{"compound": "amorphous In-Ga-Zn-O (In:Ga:Zn = 3:1:1)", "system": "In atom (bonded to 5 O; 3.32 Å from the defect) at an O vacancy with one H 2.7 Å away (charge -1; as H on metal; the missing O was bonded to 2 In and 1 Ga; the metals nearest to the vacant site are In at 1.5 Å, Ga at 1.7 Å, In at 2.9 Å, Zn at 3.2 Å and In at 3.3 Å)", "method": "DFT (r2SCAN)", "remark": "not checked against measurements; a learned potential made the glass; metals trap two of the electrons, and in HSE06 such forms are almost never as stable as charge +1; includes a lasting rearrangement of the glass; without the cell's charged background, about 0.2 eV higher per unit of positive charge; with the core hole its sign may differ", "initial-state chemical shift of the In 1s binding energy from its mean in the defect-free film [eV]": 0.59, "initial-state chemical shift of the In 1s XPS binding energy from the same atom's defect-free value [eV]": 0.28}
{"compound": "amorphous In-Ga-Zn oxide (In:Ga:Zn = 4:1:1)", "system": "In atom (with a share of the trapped electrons; neighbours O at 2.18, 2.21, 2.21, 2.25 and 2.36 Å; nearest metal In at 2.89 Å; 3.93 Å from the defect) at interstitial H (charge -1; as a hydroxyl; nearest metals In at 2.6 Å, In at 2.7 Å, In at 2.8 Å, Zn at 3.2 Å and In at 3.2 Å)", "method": "DFT (r2SCAN)", "remark": "not checked against measurements; a learned potential made the glass; it may ionize in a larger cell; metals trap two of the electrons, and in HSE06 such forms are almost never as stable as charge +1; without the cell's charged background, about 0.2 eV higher per unit of positive charge; with the core hole its sign may differ", "initial-state chemical shift of the In 1s binding energy from its mean in the defect-free film [eV]": 0.47, "initial-state chemical shift of the In 1s XPS binding energy from the same atom's defect-free value [eV]": 0.29}